DFT results

| compound | space group | case | functional | remark | result | experimental value |
|---|---|---|---|---|---|---|
| ordered Ge0.5Si5.5C | Cm, monoclinic | - | MS-PBEl | - | density of states N(E) averaged over approximately EF ± 0.4 eV 0.037 states/eV per atom | - |
| PbCd5S2Se4 | Cm, monoclinic | neutral Vac_Cd center (site 2 of 5), 36-atom supercell, elemental reference states | MACE-MPA-0 (machine-learned potential) | - | E_form 2.02 eV | - |
| monoclinic sodium hexafluoroscandate | - | Ti_Sc center, 1/4 substitution | r2SCAN | - | total spin magnetic moment of the cell 1 Bohr magnetons; largest single-site spin moment (m_max) 0.776 Bohr magnetons | - |
| PdAuBi6 | R-3, rhombohedral | neutral Vac_Au center, 32-atom supercell, elemental reference states | HSE06 | doubtful: it includes the strain energy of another functional's geometry | E_form 0.85 eV | - |
| Cs3IrO4 | I4/mmm, tetragonal | S_O center, 1/16 substitution | r2SCAN | - | substitutional energy 1.77 eV | - |
| YRu2Ge2 | I4/mmm, tetragonal | - | r2SCAN+SOC | - | density of states N(E) averaged over approximately EF ± 0.4 eV 0.491 states/eV per atom | - |
| Sc5Ir3 | P-1 | Hf substituting for Sc (site 2 of 3), 1 in 20 | MS-B86bl | doubtful: it includes the strain energy of another functional's geometry | substitutional energy 0.05 eV | - |
| Ni5Si(010) | Cmmm, orthorhombic | film thickness 20.4 Å | PBEsol | - | WF 5.00 eV | - |
| Ti3GeN | Cmcm, orthorhombic | neutral C_i center, 30-atom supercell, elemental reference states | MACE-MPA-0 (machine-learned potential) | - | E_form 1.26 eV | - |
| CaIrIn4(001) | Pmma, orthorhombic | film thickness 14.9 Å | PBEsol | - | WF 3.50 eV | - |
| 2H-MoSSe | - | two-dimensional structure, 1L | LDA | - | cleaving energy 0.33 J/m² | - |
| Cd4AsSe2I | I-42m | - | DSH | - | computed maximum gap around the Fermi energy 1.556 eV; computed energy gap between occupied and unoccupied states 1.556 eV | - |
| Y3ScAg2 | P4/mmm, tetragonal | - | LDA | - | computed band gap 0.00 eV | - |
| CsTl2NbTe2Se2 | Fmm2 | - | SOGGA11-X | - | computed band gap 3.49 eV | - |
| aluminium tetraoxycarbide | Cmc21, orthorhombic | Mn_Al center (site 3 of 3), 1/24 substitution | DSH | - | computed maximum gap around the Fermi energy 4.116 eV; computed energy gap between occupied and unoccupied states 4.116 eV; total spin magnetic moment of the cell 4 Bohr magnetons; largest single-site spin moment (m_max) 3.946 Bohr magnetons | - |
| Fe6Ge2P(10-10) | P-62m, hexagonal | film thickness 10.9 Å | PBEsol | - | density of states N(E) averaged over approximately EF ± 0.2 eV 0.782 states/eV per atom; spin polarization P close to the Fermi level -55.56 %; largest single-site spin moment (m_max) 2.478 Bohr magnetons | - |
| ordered W0.5Mo2.5Al | P-4m2, tetragonal | neutral Vac_W center, 32-atom supercell, elemental reference states | rev-vdW-DF2 | doubtful: it includes the strain energy of another functional's geometry | E_form 3.16 eV | - |
| ordered W0.75Mo0.25C | P-6m2, hexagonal | - | HISS | - | density of states N(E) averaged over approximately EF ± 0.4 eV 0.098 states/eV per atom | - |
| barium titanium oxide | Amm2, orthorhombic | - | SCAN+rVV10 | - | computed maximum gap around the Fermi energy 2.492 eV; computed energy gap between occupied and unoccupied states 2.492 eV | BaTiO3 (tetragonal, P4mm): band gap = 3.2 eV |
| Y2SnTe4 | C2/m | (001) surface, 13.5 Å film | r2SCAN | - | surface energy σ 0.88 J/m² | - |
| Zn2Cd3HgS4Se2 | P1, triclinic | - | PBEsol | - | volume per atom 23.9 Å^3/atom | - |
| TaTi3Mo5 | Cm, monoclinic | - | PET-OMat-S (machine-learned potential) | - | shear modulus (VRH average) 37.48 GPa; VRH Young's modulus 105.2 GPa; ω_max(Γ) of the simulation cell 257.8 1/cm; mixing enthalpy with respect to Fmmm Ti4Mo5 and Fmmm Ta4Mo5 2.287 meV per atom; ν_VRH 0.403; polycrystalline longitudinal sound velocity 5.016 km s⁻¹ | - |
| Ta3MoAs3P | Cm | - | PET-MAD-S 1.6 (machine-learned potential) | without LO-TO splitting | highest Γ-point phonon frequency 365 1/cm | - |
| YPdZn4 | F-43m, cubic | Cu_Pd center, 1/4 substitution | r2SCAN | - | unit-cell parameter a 7.295 Å; average distance from the dopant site to its 16 nearest neighbors 3.044 Å; volume change per atom 0.112 % | - |